{"formula": "Rb2Be2O3", "sg": "P2_1/c", "xc": "hybrid DFT (HSE06)", "calculated band gap [eV]": 4.91}